DFT results

(0001)-oriented α-quartz silica surface in #152 / r2SCAN meta-GGA / surface formation energy 2.6 J m-2; vs measured: SiO2 (quartz, P3121): mean surface energy = 0.78 J/m² (powder)
Sn5O6 in P21/c, (100) surface, another cut / r²SCAN+rVV10 / surface formation energy 0.4 J m-2
(110)-oriented CaCu₉Si₂ surface in #141 / r2SCAN meta-GGA / surface formation energy 1.4 J m-2
(110)-oriented zirconium dialuminide surface in #227 / r2SCAN meta-GGA / surface formation energy 1.8 J m-2
(110)-oriented ScTiGe₄ surface in #38 / r²SCAN+rVV10 / surface formation energy 1.4 J m-2
SrLaAl3O7 in Cmm2, (331) surface / r2SCAN meta-GGA / surface formation energy 1.5 J m-2
(105)-oriented Ag₈In₃ surface in #11 / r2SCAN meta-GGA / surface formation energy 0.7 J m-2
(311)-oriented praseodymium dodecaboride surface in #225 / r2SCAN meta-GGA / surface formation energy 2.5 J m-2
(101̄1)-oriented Hf₂GaC surface in #194 / r2SCAN meta-GGA / surface formation energy 2.2 J m-2
(100)-oriented Mn₆AlGe surface in #123 / r2SCAN meta-GGA / surface formation energy 1.7 J m-2
Y3Pt5Cu2 in P4/mbm, (210) surface / r2SCAN meta-GGA / surface formation energy 1.5 J m-2
(011̄)-oriented La₂₇Ir₁₇Ga surface in #1 / r2SCAN meta-GGA / surface formation energy 0.8 J m-2
(103)-oriented YMoN₂ surface in #62 / r2SCAN meta-GGA / surface formation energy 1.8 J m-2
(041)-oriented LaSnH surface in #63 / r2SCAN meta-GGA / surface formation energy 0.8 J m-2
(010)-oriented Hf₂NbIn surface in #63 / r²SCAN+rVV10 / surface formation energy 2.0 J m-2
(100)-oriented CuHg₂BSe₄ surface in #82 / r²SCAN+rVV10 / surface formation energy 0.5 J m-2
LaPt5Ge2 in Immm, (121) surface / r2SCAN meta-GGA / surface formation energy 1.1 J m-2
(110)-oriented L21 PrAu₂In surface / GGA-PBEsol / surface formation energy 1.0 J m-2
(111)-oriented Cu₅Au₄Al surface in #83 / r2SCAN meta-GGA / surface formation energy 1.3 J m-2
(110)-oriented CuInAl₄S₈ surface in #216 / r2SCAN meta-GGA / surface formation energy 0.6 J m-2
(211)-oriented Ti₄TaAl₃ surface in #140 / r2SCAN meta-GGA / surface formation energy 2.0 J m-2
Sr2WO5 in Pnma, (102) surface / r2SCAN meta-GGA / surface formation energy 0.8 J m-2
(100)-oriented Al₃₁Si surface in #221 / r2SCAN meta-GGA / surface formation energy 1.0 J m-2
Ca16SnGe15N32 in I-4, (110) surface / r2SCAN meta-GGA / surface formation energy 1.5 J m-2